Simulation summary

| formula | system | method | remark | result |
|---|---|---|---|---|
| Si(100)-(2×1):F with F–Si–Si–F dimers | surface F atom (bonded to Zr of the adsorbate; 2.6 Å above the adsorbate-free surface's top heavy atom; one of 2 alike) beside reacted Zr(NMe2)4 (split into C4H12F2N2Zr (with F2 from the slab, with no bond to the surface) and 2 × C2H6N (on Si)), adsorption density 0.85 nm⁻² | r2SCAN on r2SCAN+rVV10 geometries | other products may be lower | Q_Bader of F (ground state) -0.73 e; final-state Bader charge of F, including the core-hole charge 0.01 e; spread of the F 1s initial-state shifts across like atoms (highest minus lowest) 0.29 eV |
| pristine (001) facet of C54-type TiSi2 | F atom (in F4Ta; bonded to Ta; one of 2 alike) of reacted TaF5 (split into F4Ta (on Si and Ti) and F (on Ti)), adsorption density 0.64 nm⁻² | r2SCAN on r2SCAN+rVV10 geometries | the thin slab distorts; the surface is metastable, as it has a lower form; other products may be lower | Q_Bader of F (ground state) -0.65 e; final-state Bader charge of F, including the core-hole charge 0.02 e; adsorbate's uptake of Bader electrons in response to core ionisation (overstates the charge transfer) 0.75; spread of the F 1s initial-state shifts across like atoms (highest minus lowest) 0.08 eV |